Computed values

Formula	Space group	Case	Functional	Result
hafnium titanium ruthenium oxide (HfTiRu2O8)	P2/m, #10	+2.4% uniaxial strain parallel to [100]	r2SCAN	calculated band gap Eg 0.0 eV
Hf5NbN6	C2/m	-	PBE	formation energy per atom -1.6 eV per atom